r2SCAN ΔSCF on r2SCAN+rVV10 geometries predicts that a surface Hf atom (bonded to 5 O, and to O of the adsorbate; 1.5 Å below the adsorbate-free surface's top heavy atom) beside intact adsorbed HCHO on OH-terminated m-HfO2(-111) (terminal OH: 2.3 nm⁻², bridging OH: 2.3 nm⁻²) (coverage 0.76 × 10¹⁴ cm⁻²) (remark: its lab check passed, but had no case like this; its calibration, in a metal, may not carry over; a bond of the surface opens; less sure for a transition metal in a compound) has a Hf 4f7/2 BE (vs. E_vac of the adsorbate-free surface, one-point calibration to experiment) of 21.22 eV. r2SCAN+rVV10//rev-vdW-DF2 predicts that Ru(acac)2(CO)2(ads) → Ru(acac)2(CO)(ads) + CO(ads) on B-precovered Ru(10-15) (10.6 B/nm²) (1.69 nm² cell, acac: acetylacetonate) (remark: the same calculation in rev-vdW-DF2 missed its lab check on clean surfaces' barriers; the surface itself rearranges; the search may have missed a lower arrangement of the layer; DFT didn't follow the whole path) has a reaction barrier measured from the adsorbed reactant of 0.75 eV and a transition-state level on the energy profile, with the gas-phase reactant as zero of -2.58 eV. r2SCAN+rVV10 gives one triplet O2 molecule in Al2O3 glass (guest stationary in the most stable position of one cell, its centre 1.65 Å from the nearest atom of the empty glass, nearest guest–host pair O–Al at 2.55 Å) (remark: a learned potential made the glass; bonds of the glass change; the search can miss sites where the gas takes an electron or reacts) a rigid-host harmonic ω_max of the guest of 1570 1/cm, a 2nd largest harmonic wavenumber of the guest species with the host immobilized of 220 1/cm, a 3rd highest harmonic normal-mode frequency of the gas species with the glass network fixed of 210 1/cm, a 4th highest harmonic frequency of the guest (host atoms fixed) of 180 1/cm, a 5th highest harmonic frequency of the guest (host atoms fixed) of 170 1/cm and a 6th highest harmonic frequency of the guest (host atoms fixed) of 100 1/cm. DD-PBE0 + transition-state theory with r2SCAN prefactors gives a single H trapped at an O vacancy in amorphous Ga–Zn–O with an Ga:Zn cation ratio of 1:5 (mean across sites) (remark: a learned potential made the glass; not checked against measurements) a log₁₀ Γ (Γ in s⁻¹), minimum-barrier hop from metal-bonded H to hydroxyl, charge +1, T = 100 °C of -5.1 and a log₁₀ Γ (Γ in s⁻¹), minimum-barrier hop from metal-bonded H to hydroxyl, charge +1, T = 250 °C of 0.0. PBEsol ΔSCF on r2SCAN+rVV10 geometries gives an O atom (in CHO2; bonded to C, and to Ga of the surface; one of 2 alike) of reacted HCOOH (split into CHO2 (on Ga) and H (on N)) on pristine GaN (10-10) facet (coverage 1.01 × 10¹⁴ cm⁻²) (remark: its lab check passed, but had no case like this; other products may be lower) an O 1s BE (vs. E_vac of the adsorbate-free surface, one-point calibration to experiment) of 537.76 eV. HSE06 hybrid DFT predicts that the complex formed by a gold substitutional and a bismuth substitutional in diamond cubic Si [Fd-3m] (charge +1, spin 3/2, about C3v symmetry, nucleus: Si with 3 Si at 2.34 Å and 1 Au at 2.41 Å, 2.41 Å from the atom with the most spin, mean of 3 alike) (remark: the ground state is unsure; the isotropic part lacks core polarization) has a ²⁹Si A-tensor principal component of least magnitude of -10.4 MHz, a median-magnitude eigenvalue of A(²⁹Si) of -11.3 MHz and a largest-magnitude principal component of A(²⁹Si) of -44.9 MHz. HSE06 ΔSCF on r2SCAN geometries gives Al on Zr's site next to Ga on Zr's site in monoclinic ZrO2 [P21/c] (charge 0, atom: Ga with 5 O at 1.87 to 2.31 Å, part of the defect) (remark: such values missed their lab check, which had only other elements) a Ga 2p binding energy minus that of gallium substituting for zirconium in charge state -1 of 0.36 eV. HSE06 (partly with r2SCAN force constants) + T-matrix and Boltzmann transport predicts that an arsenic-for-oxygen substitution in alpha-Ga2O3 [R-3c] (orientationally averaged, 1×10²⁰ cm⁻³ defects in the +5 charge state, As displaced on relaxation into an interstitial–vacancy-like pair, without phonon–carrier scattering) (remark: the same calculation in r2SCAN missed its lab check on dopants that give free carriers; the defect's scattering is probably a little low; rough, as a distortion around the defect is nearly unstable) has a κL (300 K, defect IFC perturbation only) of 8.10 W/(m K). r2SCAN with a full core hole predicts that an O atom (neighbours Zn at 2.00 Å (which has 4 O), In at 2.12 Å (5 O), In at 2.20 Å (4 O), Zn at 2.27 Å (5 O); 2.88 Å from the defect) at an O vacancy (charge 0; the missing O was bonded to 3 In and 1 Zn; nearest metals Zn at 1.9 Å, In at 1.9 Å, In at 2.1 Å, In at 2.3 Å and Ga at 3.3 Å) in amorphous InGaZnO_x (In/Ga/Zn molar ratio 2/1/3) (spectrum broadened by 1 eV, photon energies calibrated using the experimental ZnO peak) (remark: such values missed their lab check; a learned potential made the glass) has an O K-edge absorption onset at a cross section of 0.25 Mb of 530.68 eV, an intensity-weighted mean energy of the O K-edge absorption (528–548 eV) of 538.15 eV, a X-ray absorption peak energy Ep (O K edge, 1st of 5 peaks) of 531.7 eV, a photon energy of O K-edge absorption peak 2 of 5 of 533.9 eV, a hν at O K-edge XAS peak 3 of 5 of 537.2 eV and an oxygen K-edge absorption peak energy (4th of 5 peaks) of 539.2 eV. RPBE//r2SCAN+rVV10 gives the reaction O-H* + Si2Cl6 + NH3 → O-Si(SiCl3)Cl2* + NH3·HCl (first ligand exchange; SiCl3 = trichlorosilyl) on (101) face of α-cristobalite (SiO2) bearing 4.9 single silanols (≡Si–OH) per square nanometre (1.63 nm² surface cell) (remark: r2SCAN+rVV10 missed its lab check on barriers; the saddle covers only part of the step) an activation energy Ea measured from the adsorbed state of 0.38 eV and an ETS relative to the separated reactants of 0.42 eV. r2SCAN ΔSCF on r2SCAN+rVV10 geometries gives an O atom (bonded to 3 Ta of the surface; one of 3 alike) of reacted RuO4 (split into ORu (on Ta) and 3 × O (on Ta)) on clean Ta(110) (coverage 0.81 × 10¹⁴ cm⁻²) (remark: its lab check passed, but had no case like this; other products may be lower) an O 1s core-level binding energy (CLBE, Fermi-level reference, aligned to one measured peak) of 530.54 eV. r2SCAN meta-GGA predicts that tin at the coincidence boundary joining the (110) planes of molybdenum and body-centred cubic tantalum (1 solute per 0.63 nm², 9:8 surface unit cell match, twist angle 19.5°, Ta strain 1.1% and 1.1%) (remark: not checked against measurements; an idealized interface, with no sites tried inside the Ta; an atom of the conductor has entered the other material) has a ΔE_seg^s, bulk Mo substitutional site → Mo fracture surface (negative if segregation is favored) of -2.87 eV. G0W0@r2SCAN + r2SCAN relaxation energies gives a fluorine-for-phosphorus substitution in InAlP2 [P-4m2] (remark: a charge may not be stable; not converged with the cell's size; not checked against measurements) a (2-/-) level relative to the valence band maximum of 2.32 eV. HSE06 hybrid DFT predicts that O-deficient site (V_O) with added Cl close to the a-Al2O3/a-SiO2 interface (z = 1.2 Å into amorphous Al2O3, with z = 0 at interface 1) (remark: one site in one model; includes a wider rearrangement of the stack; not checked against measurements) has an energy gain on capture of a free Cl atom (positive if bound) without change of the charge state +1 of 4.11 eV, an energy gain on capture of a free Cl atom (positive if bound) without change of the charge state 0 of 2.87 eV and an Eb(Cl) at EF = EC of a-Al2O3 (vs. free Cl atom, Eb > 0 means bound) of 3.93 eV. r2SCAN+rVV10 predicts that Sn_2/C54-TiSi2(001) (bare) (lowest-energy flat-lying configuration) (remark: the thin slab distorts; the surface is metastable, as it has a lower form) has a closest Sn···Sn contact within the cluster of 3.00 Å, a minimum distance to surface Si atoms of 2.58 Å, a total Bader charge of the cluster of -0.09 e, a Hirshfeld net spin population N↑ − N↓ of the cluster of 0.0 μB and a binding energy of the cluster to the surface, relative to the free cluster in the same frozen geometry (positive if bound) of 5.70 eV. HSE06 ΔSCF on r2SCAN+rVV10 geometries gives a C atom (in a molecule with no bond to the surface; bonded to O and 2 C; one of 2 alike) of intact adsorbed 2,2,6,6-tetramethyl-3,5-heptanedione (enol) on (0001)-oriented β-Si3N4 with surface concentrations of 6.0 × 10¹⁴ NH2/cm² and 6.0 × 10¹⁴ NH/cm² (coverage 0.67 × 10¹⁴ cm⁻²) (remark: not checked against measurements; less sure, as electrons probably drifted into a level that the hole pulls down) a core-level C 1s binding-energy shift (relative to C bonded to O and 2 C in gaseous Hthd, a mean over 2 such atoms) of -0.65 eV.